Simulation summary

rVV10 gives a sheet of Re2SSe2Te in P-1 (1 layer) (remark: doubtful) an average electron effective mass of 4.82 m₀.

GGA-PBEsol predicts that antimony on the arsenic site (site 3 of 3) in Sr2PdNi3As4 in P-4m2 (5% Sb) has a density of states N(E) averaged over approximately EF ± 0.4 eV of 0.557 states/eV per atom.